Calculated properties

hydroxylated α-Al2O3(0001), with 15.3 bridging OH per nm², F atom (bonded to Ge; accepting an H bond from O; one of 4 alike) of intact adsorbed GeF4, coverage 0.73 per nm² / HSE06 ΔSCF on r2SCAN+rVV10 geometries (remark: its lab check passed, but had no case like this) / core-level F 1s binding energy (from the vacuum level of the adsorbate-free surface, calibrated to one measured line) 689.96 eV
gaseous (hexafluoroacetylacetonato)(vinyltrimethylsilane)copper (Cu(hfac)(vtms)), F atom (bonded to C; one of 6 alike), isolated molecule / RPBE ΔSCF on r2SCAN+rVV10 geometries (remark: its lab check passed, but lacked some of these elements) / core-level F 1s binding energy (from the vacuum level, calibrated to one measured line) 693.64 eV / core-level F 1s binding-energy shift (relative to F bonded to H in gaseous HF) -0.67 eV
pristine iridium (111) substrate, F atom (bonded to Ti, and to Ir of the surface; one of 2 alike) of intact adsorbed TiF4, coverage 0.98 per nm² / PBEsol ΔSCF on r2SCAN+rVV10 geometries (remark: its lab check passed, but had no case like this) / core-level F 1s binding energy (from the Fermi level, calibrated to one measured line) 683.47 eV
Ru(0001)-p(2×2)-O (θ = 1/4, hcp sites), F atom (bonded to Ru of the surface) of adsorbed atomic F, coverage 0.99 per nm² / r2SCAN ΔSCF on r2SCAN+rVV10 geometries (remark: its lab check passed, but had no case like this) / core-level F 1s binding energy (from the Fermi level, calibrated to one measured line) 681.98 eV
(-111)-oriented monoclinic ZrO2 after surface hydroxylation (4.5 × 10¹⁴ OH/cm² in bridging sites), F atom (bonded to Zr of the surface; accepting an H bond from O; one of 2 alike) of reacted ClF3 (split into ClF (on O) and 2 × F (on Zr)), coverage 0.75 per nm² / PBEsol ΔSCF on r2SCAN+rVV10 geometries (remark: its lab check passed, but had no case like this; other products may be lower) / core-level F 1s binding energy (from the vacuum level of the adsorbate-free surface, calibrated to one measured line) 688.62 eV
(001)Si/Si4O5N2 structure, added F atom (bonded to 1 Si at 1.60 Å; 4.1 Å into the amorphous Si4O5N2 from the interface) at a Si dangling bond (backed by two N and one O) with added F (charge 0; 4.1 Å into the amorphous Si4O5N2 from the interface) in a stack / HSE06 ΔSCF (remark: atoms' shifts narrowly missed their lab check; one small model of the interface) / core-level F 1s binding energy (from the valence band maximum of Si, calibrated to one measured line) 685.86 eV
clean NiSi(010) surface (indexed in Pnma with b as the shortest axis), F atom (in CF; bonded to C) of reacted CF2 (split into CF (on Ni and Si) and F (on Si)), coverage 0.89 per nm² / RPBE ΔSCF on r2SCAN+rVV10 geometries (remark: its lab check passed, but had no case like this; the thin slab distorts; the surface is metastable, as it has a lower form; other products may be lower) / core-level F 1s binding energy (from the Fermi level, calibrated to one measured line) 685.12 eV
fluorinated MgO(111), with 13.1 bridging F per nm², surface F atom (bonded to 3 Mg, and to Al of the adsorbate; 0.2 Å above the adsorbate-free surface's top heavy atom) beside intact adsorbed AlCl3, coverage 1.09 per nm² / r2SCAN ΔSCF on r2SCAN+rVV10 geometries (remark: its lab check passed, but had no case like this) / core-level F 1s binding energy (from the vacuum level of the adsorbate-free surface, calibrated to one measured line) 693.11 eV
bare (001) surface of C54-TiSi2, F atom (bonded to Si, and to Ti of the surface; one of 2 alike) of intact adsorbed SiF4, coverage 0.64 per nm² / PBEsol ΔSCF on r2SCAN+rVV10 geometries (remark: its lab check passed, but had no case like this; the thin slab distorts; the surface is metastable, as it has a lower form; a bond of the surface opens) / core-level F 1s binding energy (from the Fermi level, calibrated to one measured line) 685.76 eV
pristine molybdenum (110) substrate, F atom (in F3Si; bonded to Si, and to Mo of the surface; one of 2 alike) of reacted SiF4 (split into F3Si (on Mo) and F (on Mo)), coverage 0.89 per nm² / PBEsol ΔSCF on r2SCAN+rVV10 geometries (remark: its lab check passed, but had no case like this; other products may be lower) / core-level F 1s binding energy (from the Fermi level, calibrated to one measured line) 685.75 eV
SiO2 on the polar faces of 4H-SiC (model 4), added F atom (bonded to 1 C at 1.39 Å; 0.5 Å into the amorphous SiO2 from the interface at the Si face (0001) of 4H-SiC) at a C dangling bond (backed by three C, a C on a Si site of the top layer) with added F (charge 0; 0.2 Å into the 4H-SiC from the interface at the Si face (0001) of 4H-SiC) in a stack / HSE06 ΔSCF (remark: atoms' shifts narrowly missed their lab check; one small model of the interface) / core-level F 1s binding energy (from the valence band maximum of 4H-SiC, calibrated to one measured line) 684.02 eV
amorphous SiO2 surface at a coverage of 4.1 Si-CH3 groups per nm², F atom (bonded to C of the surface) of reacted ClF3 (split into ClF (with no bond to the surface), CH3F (with CH3 from the slab, with no bond to the surface) and F (on Si)), coverage 0.69 per nm² / HSE06 ΔSCF on r2SCAN+rVV10 geometries (remark: its lab check passed, but had no case like this; one small patch, and a learned potential made the glass; other products may be lower) / core-level F 1s binding energy (from the vacuum level of the adsorbate-free surface, calibrated to one measured line) 691.14 eV
HfO2(-111) (monoclinic, clean surface), F atom (in F5Mo; bonded to Mo; one of 3 alike) of reacted MoF6 (split into F5Mo (on Hf and O) and F (on Hf)), coverage 0.76 per nm² / r2SCAN ΔSCF on r2SCAN+rVV10 geometries (remark: its lab check passed, but had no case like this; other products may be lower; less sure, as electrons probably drifted into a level that the hole pulls down) / core-level F 1s binding energy (from the vacuum level of the adsorbate-free surface, calibrated to one measured line) 690.33 eV
clean (110)-oriented RuAl surface, F atom (in F5Mo; bonded to Mo) of reacted MoF6 (split into F5Mo (on Al and Ru) and F (on Al and Ru)), coverage 1.00 per nm² / PBEsol ΔSCF on r2SCAN+rVV10 geometries (remark: its lab check passed, but had no case like this; other products may be lower) / core-level F 1s binding energy (from the Fermi level, calibrated to one measured line) 684.31 eV
clean (110)-oriented NiAl surface, F atom (bonded to C; one of 3 alike) of intact adsorbed CF3COOH, coverage 1.08 per nm² / RPBE ΔSCF on r2SCAN+rVV10 geometries (remark: its lab check passed, but had no case like this) / core-level F 1s binding energy (from the Fermi level, calibrated to one measured line) 687.43 eV
gaseous tetrakis(trifluorophosphine)platinum (Pt(PF3)4), F atom (bonded to P; one of 12 alike), isolated molecule / RPBE ΔSCF on r2SCAN+rVV10 geometries (remark: its lab check passed, but lacked some of these elements) / core-level F 1s binding energy (from the vacuum level, calibrated to one measured line) 693.60 eV / core-level F 1s binding-energy shift (relative to F bonded to H in gaseous HF) -0.71 eV
gaseous hexafluorobutadiene (C4F6), F atom (bonded to C; F-C 1.31 Å; one of 4 alike), isolated molecule / PBEsol ΔSCF on r2SCAN+rVV10 geometries / core-level F 1s binding energy (from the vacuum level, calibrated to one measured line) 694.74 eV / core-level F 1s binding-energy shift (relative to F bonded to H in gaseous HF) 0.43 eV
β-Si3N4(0001) with 6.0 OH and 6.0 NH per nm², F atom (in HF, which has no bond to the surface; bonded to H; donating an H bond to O) of reacted F2 (split into HF (with H from the slab, with no bond to the surface) and F (on N)), coverage 0.67 per nm² / HSE06 ΔSCF on r2SCAN+rVV10 geometries (remark: its lab check passed, but had no case like this; the surface is metastable, as it has a lower form; other products may be lower) / core-level F 1s binding energy (from the vacuum level of the adsorbate-free surface, calibrated to one measured line) 691.67 eV
bare Cu(111), F atom (bonded to 3 Cu of the surface) of reacted GeF4 (split into F3Ge (on Cu) and F (on Cu)), coverage 1.14 per nm² / r2SCAN ΔSCF on r2SCAN+rVV10 geometries (remark: its lab check passed, but had no case like this; other products may be lower) / core-level F 1s binding energy (from the Fermi level, calibrated to one measured line) 683.07 eV
clean (10-10)-oriented AlN surface, F atom (bonded to Al of the surface; F-surface Al 1.68 Å) of reacted SF6 (split into F3S (on N) and 3 × F (on Al)), coverage 1.08 per nm² / PBEsol ΔSCF on r2SCAN+rVV10 geometries (remark: its lab check passed, but had no case like this; other products may be lower) / core-level F 1s binding energy (from the vacuum level of the adsorbate-free surface, calibrated to one measured line) 688.76 eV
H/Si(100)-(2×1) (1 ML, one H per dimer atom), F atom (in C4F5; bonded to C; F-C 1.31 Å; one of 4 alike) of reacted hexafluorobutadiene (split into C4F5 (on Si) and F (on Si)), coverage 0.85 per nm² / HSE06 ΔSCF on r2SCAN+rVV10 geometries (remark: its lab check passed, but had no case like this; other products may be lower) / core-level F 1s binding energy (from the vacuum level of the adsorbate-free surface, calibrated to one measured line) 692.87 eV
bare W(110), F atom (bonded to 2 W of the surface) of adsorbed atomic F, coverage 0.88 per nm² / RPBE ΔSCF on r2SCAN+rVV10 geometries (remark: its lab check passed, but had no case like this) / core-level F 1s binding energy (from the Fermi level, calibrated to one measured line) 684.26 eV
a-SiO2/a-InGaZnO4 stack (model 2), added F atom (bonded to 2 Zn at 1.95 to 2.02 Å and 1 In at 2.36 Å; 1.0 Å into the amorphous InGaZnO4 from the interface) at an O vacancy with added 2 F (charge 0; 1.5 Å into the amorphous InGaZnO4 from the interface) in a stack / PBEsol ΔSCF on HSE06 geometries (remark: atoms' shifts narrowly missed their lab check; one small model of the interface; includes a wider rearrangement of the stack) / core-level F 1s binding energy (from the valence band maximum of amorphous InGaZnO4, calibrated to one measured line) 683.78 eV
fluorinated anatase TiO2(001), with 4.7 terminal F per nm², surface F atom (bonded to Ti; level with the surface's top heavy atom; one of 6 alike) / HSE06 ΔSCF on r2SCAN+rVV10 geometries (remark: its lab check passed, but had no case like this; the real surface's full reconstruction is left out) / core-level F 1s binding energy (from the vacuum level, calibrated to one measured line) 690.65 eV